First-principles data

When a free-standing Hf0.5Zr0.5O2 slab (parent phase: tetragonal P42/nmc, orientation: (101), cation layers: 6) (indexed with a 3.6 × 3.6 × 5.2 Å unit cell, Hf and Zr alternating plane by plane, unpassivated faces, 1 Ca at Hf sites plus 1 vacant O site per 45 Å² cell, dopants in the outermost cation layer) is calculated with one-shot HSE06 on r²SCAN+rVV10 orbitals and geometries (remark: the same calculation in r2SCAN+rVV10 missed its lab check; the doped film is only metastable; the doped film is only metastable with the dopants in the middle; includes a rearrangement of a face with the dopants in the middle), the segregation energy per Ca atom from the film center, negative if favored is -1.431 eV per Ca.